Computed values

When melt-quenched amorphous Si–N–H (62 at.% Si, 32 at.% N and 6 at.% H, ρ = 2.383 g/cm³) is calculated with DFT-r2SCAN (remark: a learned potential made the glass), the static relative permittivity ε_r is 13.147.
When melt-quenched amorphous Hf0.67Al0.23La0.05Si0.05O1.86 is calculated with DFT-r2SCAN (remark: a learned potential made the glass), the static relative permittivity ε_r is 15.065.
We ran DFT-r2SCAN on melt-quenched amorphous Zr0.81Al0.19O1.905 (remark: a learned potential made the glass) and found that its static relative permittivity ε_r is 21.203.
We ran DFT-r2SCAN on amorphous Hf83Sc11Ta6 oxide (remark: a learned potential made the glass) and found that its static relative permittivity ε_r is 20.933.
We ran DFT-r2SCAN on melt-quenched amorphous Zn0.51In0.31Al0.18O1.245 (remark: a learned potential made the glass) and found that its static relative permittivity ε_r is 13.026.
When melt-quenched amorphous Zr0.56Zn0.35Al0.09O1.605 is calculated with DFT-r2SCAN (remark: a learned potential made the glass), the static relative permittivity ε_r is 21.730.
When amorphous Si77Al14Mg9 oxide is calculated with DFT-r2SCAN (remark: a learned potential made the glass), the static relative permittivity ε_r is 4.647.
We ran DFT-r2SCAN on amorphous As24Se39Te37 (remark: a learned potential made the glass) and found that its static relative permittivity ε_r is 19.989.
We ran DFT-r2SCAN on melt-quenched amorphous Ga11Ge40Se49 (remark: a learned potential made the glass) and found that its static relative permittivity ε_r is 19.289.
When melt-quenched amorphous Ge16S14Se70 is calculated with DFT-r2SCAN (remark: a learned potential made the glass), the static relative permittivity ε_r is 7.243.
We ran DFT-r2SCAN on melt-quenched amorphous Zr0.61Nb0.2Hf0.19O2.1 (remark: a learned potential made the glass) and found that its static relative permittivity ε_r is 23.683.
When melt-quenched amorphous Ta0.64Hf0.27Si0.09O2.32 is calculated with DFT-r2SCAN (remark: a learned potential made the glass), the static relative permittivity ε_r is 17.403.
We ran DFT-r2SCAN on melt-quenched amorphous Si0.88Zr0.12OxNy (N/(N+O) = 0.83) (remark: a learned potential made the glass) and found that its static relative permittivity ε_r is 10.051.
We ran DFT-r2SCAN on melt-quenched amorphous Ti0.39Si0.37Hf0.24O2 (remark: a learned potential made the glass) and found that its static relative permittivity ε_r is 13.052.
When amorphous Si55B23Al22 oxide is calculated with DFT-r2SCAN (remark: a learned potential made the glass), the static relative permittivity ε_r is 4.254.
We ran DFT-r2SCAN on melt-quenched amorphous Ti0.42Ta0.3Ge0.28O2.15 (remark: a learned potential made the glass) and found that its static relative permittivity ε_r is 17.794.
We ran DFT-r2SCAN on amorphous Si49Al21Ge15Zn15 oxide (remark: a learned potential made the glass) and found that its static relative permittivity ε_r is 4.972.
When melt-quenched amorphous Zn0.79Ga0.21O1.105 is calculated with DFT-r2SCAN (remark: a learned potential made the glass), the static relative permittivity ε_r is 12.201.
We ran DFT-r2SCAN on melt-quenched amorphous As13Ge30S31Se26 (remark: a learned potential made the glass) and found that its static relative permittivity ε_r is 9.347.
When melt-quenched amorphous La0.34Al0.07Te0.59O1.795 is calculated with DFT-r2SCAN (remark: a learned potential made the glass), the static relative permittivity ε_r is 16.525.
When melt-quenched amorphous Si0.74Zr0.16B0.1O1.95 is calculated with DFT-r2SCAN (remark: a learned potential made the glass), the static relative permittivity ε_r is 5.206.
We ran DFT-r2SCAN on melt-quenched amorphous Se91Si9 (remark: a learned potential made the glass) and found that its static relative permittivity ε_r is 8.138.
When amorphous Ge31Se63Te6 is calculated with DFT-r2SCAN (remark: a learned potential made the glass), the static relative permittivity ε_r is 9.439.
When melt-quenched amorphous Si0.74B0.21Zr0.05O1.895 is calculated with DFT-r2SCAN (remark: a learned potential made the glass), the static relative permittivity ε_r is 4.105.
When melt-quenched amorphous Zr0.77Hf0.23OxNy (N/(N+O) = 0.24) is calculated with DFT-r2SCAN (remark: a learned potential made the glass), the static relative permittivity ε_r is 27.134.
We ran DFT-r2SCAN on amorphous Zr51Ti39Hf10 oxide (remark: a learned potential made the glass) and found that its static relative permittivity ε_r is 24.229.
We ran DFT-r2SCAN on melt-quenched amorphous Si0.79B0.11Al0.1OxNy (N/(N+O) = 0.17) (remark: a learned potential made the glass) and found that its static relative permittivity ε_r is 4.642.
When amorphous Si76Al16B8 oxide is calculated with DFT-r2SCAN (remark: a learned potential made the glass), the static relative permittivity ε_r is 4.190.
When amorphous Si69Ca25Zr6 oxide is calculated with DFT-r2SCAN (remark: a learned potential made the glass), the static relative permittivity ε_r is 6.689.
We ran DFT-r2SCAN on amorphous Al56Hf44 oxide (remark: a learned potential made the glass) and found that its static relative permittivity ε_r is 14.472.
When melt-quenched amorphous Hf0.52Nb0.2La0.14Ti0.14O2.03 is calculated with DFT-r2SCAN (remark: a learned potential made the glass), the static relative permittivity ε_r is 20.859.
We ran DFT-r2SCAN on amorphous Sb38As15Se47 (remark: a learned potential made the glass) and found that its static relative permittivity ε_r is 27.235.